Computed values

Calculations on BiSbTe3 in R3m with r²SCAN with spin–orbit coupling (remark: The undoped crystal's own electrons and holes change the coefficient by 10 μV/K or more up to 10¹⁹ per cm³ at 300 K, up to 10²⁰ at 600 K and up to 10²⁰ at 900 K, and the second set's often at heavier doping and lower temperature too. Those values hang on the gap, and on giving electrons and holes the same relaxation time. r2SCAN usually makes a gap too narrow. HSE06 gives these bands a gap of 0.07 eV) yield a number density of carriers of each sign without doping at room temperature of 2.6e+18 cm^-3, a number density of carriers of each sign without doping at 600 K of 1.7e+19 cm^-3 and a number density of carriers of each sign without doping at 900 K of 4.5e+19 cm^-3.
With r²SCAN with spin–orbit coupling, we obtain for SrBiO3 in R-3c (remark: The undoped crystal's own electrons and holes change the coefficient by 10 μV/K or more up to 10²¹ per cm³ at 300 K, up to 10²¹ at 600 K and up to 10²¹ at 900 K, and the second set's often at heavier doping and lower temperature too. Those values hang on the overlap, and on giving electrons and holes the same relaxation time. r2SCAN can close a real gap. HSE06 gives these bands no gap) a number density of carriers of each sign without doping at room temperature of 9.3e+20 cm^-3, a number density of carriers of each sign without doping at 600 K of 9.9e+20 cm^-3 and a number density of carriers of each sign without doping at 900 K of 1.1e+21 cm^-3.
With HSE06 with spin–orbit coupling, we obtain for WO3 in Pm-3m a number density of carriers of each sign without doping at 900 K of 2.6e+16 cm^-3.
With r²SCAN with spin–orbit coupling, we obtain for Hg3Te2S in Cmc2_1 (remark: The undoped crystal's own electrons and holes change the coefficient by 10 μV/K or more up to 10¹⁹ per cm³ at 300 K, up to 10²⁰ at 600 K and up to 10²⁰ at 900 K, and the second set's often at heavier doping and lower temperature too. Those values, of which some even have their sign reversed, hang on the gap, and on giving electrons and holes the same relaxation time. r2SCAN usually makes a gap too narrow) a number density of carriers of each sign without doping at room temperature of 1.9e+18 cm^-3, a number density of carriers of each sign without doping at 600 K of 6.3e+18 cm^-3 and a number density of carriers of each sign without doping at 900 K of 1.3e+19 cm^-3.
With HSE06 with spin–orbit coupling, we obtain for Sn4GeSe5 in I4 a number density of carriers of each sign without doping at room temperature of 1.9e+16 cm^-3, a number density of carriers of each sign without doping at 600 K of 1.5e+18 cm^-3 and a number density of carriers of each sign without doping at 900 K of 9e+18 cm^-3.
Calculations on molybdenum dinitride (MoN2) in P6_3/mmc with HSE06 with spin–orbit coupling yield a number density of carriers of each sign without doping at 900 K of 1.9e+16 cm^-3.
Calculations on Ca2N2F in C2/c with HSE06 with spin–orbit coupling yield a number density of carriers of each sign without doping at room temperature of 3.1e+21 cm^-3, a number density of carriers of each sign without doping at 600 K of 3.1e+21 cm^-3 and a number density of carriers of each sign without doping at 900 K of 3.2e+21 cm^-3.
With r²SCAN with spin–orbit coupling, we obtain for In4GeSb2Te in I-42m (remark: The undoped crystal's own electrons and holes change the coefficient by 10 μV/K or more up to 10¹⁹ per cm³ at 300 K, up to 10¹⁹ at 600 K and up to 10¹⁹ at 900 K, and the second set's often at heavier doping and lower temperature too. Those values, of which some even have their sign reversed, hang on the gap, and on giving electrons and holes the same relaxation time. r2SCAN usually makes a gap too narrow. HSE06 gives these bands a gap of 0.22 eV) a number density of carriers of each sign without doping at room temperature of 2.5e+17 cm^-3, a number density of carriers of each sign without doping at 600 K of 1.3e+18 cm^-3 and a number density of carriers of each sign without doping at 900 K of 3.6e+18 cm^-3.